Calculated properties

- Ti2PdP2 (P63/mmc, #194): r²SCAN D(EF) 0.30 per eV per atom
- La2NiPdC (P4/mmm, #123): r²SCAN D(EF) 0.44 per eV per atom
- Sr2Pd3Al9 (C2/c, #15): r²SCAN D(EF) 0.18 per eV per atom
- K3TlNp2Te6 (C2/m, #12): r²SCAN+rVV10 D(EF) 0.27 per eV per atom
- NiPd3Sb8 (R-3, #148): r²SCAN D(EF) 0.30 per eV per atom
- PdAu3Al2 (C2/m): r²SCAN D(EF) 0.27 per eV per atom
- HfZr2Ir (I-42m): r²SCAN D(EF) 0.96 per eV per atom
- Ba3Pb2BiO9 (P-1): r²SCAN D(EF) 0.070 per eV per atom
- TaNiPt6 (Fmmm, #69): r²SCAN D(EF) 0.68 per eV per atom
- Mg2AgSn (P4/mmm): r²SCAN D(EF) 0.31 per eV per atom
- Mg2Ir2Ga (P4/mbm, #127): r²SCAN D(EF) 0.16 per eV per atom
- Cr5N6 (P63/mcm, #193): r²SCAN D(EF) 0.010 per eV per atom
- Y2Ru3Ga (R-3m): r²SCAN D(EF) 0.60 per eV per atom
- HfBeB (P-6m2, #187): r²SCAN D(EF) 0.30 per eV per atom
- NbNi14Sn (P4/mmm, #123): r²SCAN D(EF) 0.87 per eV per atom
- LaPd2In4 (Pnma): r²SCAN D(EF) 0.37 per eV per atom
- ScFePH (P4/nmm, #129): r²SCAN D(EF) 0.17 per eV per atom
- BaW4O12 (Im-3m, #229): r²SCAN+U D(EF) 0.17 per eV per atom
- Sc2Pt2Ge3 (Cmcm, #63): r²SCAN D(EF) 0.33 per eV per atom
- Ni9RuAl2 (P4/mmm, #123): r²SCAN D(EF) 0.72 per eV per atom
- Pr2Mo2C3 (P21/c): r²SCAN D(EF) 0.36 per eV per atom
- KTl3Np2Te6 (C2/m, #12): r²SCAN+rVV10 D(EF) 0.36 per eV per atom
- Y2Ni4PtGe3 (P-4m2, #115): r²SCAN D(EF) 0.66 per eV per atom
- EuAl3AmO7 (Cmm2, #35): r²SCAN D(EF) 0.80 per eV per atom